[r²SCAN+rVV10] C20H22CuN4O8 (space group P-1): μ_0M = 0.024 T
[r²SCAN+rVV10] K4AgPu3S8 (space group C2/m): μ_0M = 0.37 T, Fermi-level spin polarization = 100 %
[r²SCAN+rVV10] CsPuTe2 (space group R-3m): μ_0M = 0.36 T
[r²SCAN+rVV10] CsEuMgS3 (space group Cmcm): μ_0M = 0.40 T, Fermi-level spin polarization = 100 %
[r2SCAN] Ni9RuGa2 (space group P4/mmm): μ_0M = 0.51 T, Fermi-level spin polarization = -41 %
[r2SCAN] Zr3WMn8 (space group P1): μ_0M = 0.30 T, Fermi-level spin polarization = -10 %
[r²SCAN+U] TlCuFeF6 (space group C2): μ_0M = 0.31 T
[r²SCAN+U+rVV10] Rb3K3NiBr8 (space group R-3m): μ_0M = 0.041 T
[r2SCAN] WCo5Pt6 (space group Cmmm): μ_0M = 0.21 T, Fermi-level spin polarization = -31 %
[r2SCAN] Y5Ru2Pt (space group I4/mcm): μ_0M = 0.032 T, Fermi-level spin polarization = -4 %
[r2SCAN] Rb3BaAc2O6 (space group C2/m): μ_0M = 0.045 T, Fermi-level spin polarization = -99 %
[r²SCAN+U] Li2CdFeF6 (space group P1): μ_0M = 0.41 T
[r2SCAN] TiMnAs (space group P-62m): μ_0M = 0.20 T, Fermi-level spin polarization = -7 %
[r²SCAN+U] BaWF7 (space group P21/c): μ_0M = 0.084 T
[r2SCAN] ScZr2Rh (space group P4mm): μ_0M = 0.11 T, Fermi-level spin polarization = 21 %
[r2SCAN] NbMnNi6 (space group P4/mmm): μ_0M = 0.64 T, Fermi-level spin polarization = -52 %
[r2SCAN] Ca5MgZn (space group P4/mmm): μ_0M = 0.045 T, Fermi-level spin polarization = -33 %
[r2SCAN] Ca4PuZr3N8 (space group R-3m): μ_0M = 0.21 T
[r2SCAN] Ti4CoAg (space group P4/mmm): μ_0M = 0.065 T, Fermi-level spin polarization = 6 %
[r2SCAN] Na2PuSe2S (space group C2/m): μ_0M = 0.31 T
[r²SCAN+U] NiPdNpO6 (space group P-31c): μ_0M = 0.34 T
[r²SCAN+rVV10] Ba3Pa2PuAs6 (space group C2/m): μ_0M = 0.18 T, Fermi-level spin polarization = 64 %
[r²SCAN+U] Na2LiNiCl6 (space group P1): μ_0M = 0.054 T
[r²SCAN+U] MnTi3Sb2(PO4)6 (space group P1): μ_0M = 0.072 T